At the DFT-PBEsol level, Li2SnPbBr6 in Pm shows a heat of formation of -1.23 eV per atom.